DFT results

Calculations on AcAg<sub>3</sub>(PO<sub>4</sub>)<sub>3</sub> (space group Fm-3c) with r2SCAN yield a largest atomic moment of 0.41 μB, a magnetisation of 0.00 T and a lead of parallel spins over the best other order of -65 meV per magnetic atom.
Calculations on Mn<sub>2</sub>RuPd<sub>4</sub>Pt<sub>5</sub> (space group Cmmm) with r2SCAN yield a largest atomic moment of 4.16 μB, a magnetisation of 0.90 T, a size of the spin polarisation at Fermi level of 7 % and a lead of parallel spins over the best other order of 26 meV per magnetic atom.